| compound | system | functional | remark | result |
|---|---|---|---|---|
| β-Si3N4(0001) surface terminated with 6.0 F and 6.0 NH per nm² | ligand transfer F* + Ga(NMe2)3 → NMe2* + GaF(NMe2)2, which hands NMe2 to a top Si atom (originally bonded to 3 N and 1 F), surface unit cell of 1.50 nm² | r2SCAN+rVV10 | - | length of the new N-Si bond in the product 1.71 Å |
| AlHF2_ads → AlHF_ads + F_ads on aluminum-terminated Ni2Al3(10-11) | - | harmonic transition-state theory on rev-vdW-DF2 | this method missed its lab check on barriers | log10 of the forward rate constant in s⁻¹ (200 °C) 7.6; log10 of the forward rate constant in s⁻¹ (300 °C) 8.6; log10 of the forward rate constant in s⁻¹ (400 °C) 9.3; log10 of the backward rate constant in s⁻¹ (300 °C, per site at unit coverages) 9.7; log10 of the reaction probability per collision from the gas (300 °C) 0.0 |
| polar orthorhombic (Pca21) Hf0.25Zr0.75O2 with Ba on 3.12% of the cation sites and compensating vacancies on 1.56% of the O sites | stress-free, one quasi-random Zr24Hf7BaO63 cell, uniform polarization reversal with the polar and spacer layers swapping roles | r2SCAN+rVV10 | this method missed its lab check; real films switch at far lower fields | intrinsic coercive field from the path's steepest slope (forward) 11.0 MV/cm; intrinsic coercive field from the path's steepest slope (backward) 9.6 MV/cm |
| amorphous HfO2 between TiN(001) electrodes | Hf atom (bonded to 5 O at 2.02 to 2.19 Å, 1 F at 2.24 Å and 1 N at 2.70 Å; bonded to the added F; 2.7 Å into the amorphous HfO2 from the electrode's outer plane) at interstitial F (1.7 Å into the amorphous HfO2 from the electrode's outer plane) in a stack | r2SCAN ΔSCF | atoms' shifts narrowly missed their lab check; one small model of the interface; the stack has a lower, rebuilt form; includes a wider rearrangement of the stack; atoms move off their sites; a final state screened by an electron from the metal, up to 1 eV under the poorly screened one; the oxide's binding energies are probably too high | difference of the Hf 4f binding energy from that of gaseous HfF4 (the solid's counted from the Fermi level, and the gas's from the vacuum level) -7.78 eV |